Formula	Space group	Method	Shear modulus [GPa]	E-modulus [GPa]
Ti2O(PO4)2	C2/m	r2SCAN	64	159
lutetium digermanate (Lu2Ge2O7)	C2/m	r2SCAN	56	148
pyrite-type platinum diantimonide	Pa-3	r2SCAN	69	174
TmSbO4	P-1	r2SCAN	76	197
GdGa3(BO3)4	R32	r2SCAN	68	182
CaTe3O8	C2/c	r2SCAN	46	112